Computed values

compound & symmetry & functional & remark & BaPb2Te3–BaSn2Te3 mixing energy (P-3m1 endmembers as reference) [meV/atom] \\
\hline
Ba2SnPb3Te6 & Cm & BLYP & doubtful: it includes the strain energy of another functional's geometry & 0.384 \\
BaSnPbTe3 & C2/m & HSE06 hybrid DFT & doubtful: it includes the strain energy of another functional's geometry & 1.204 \\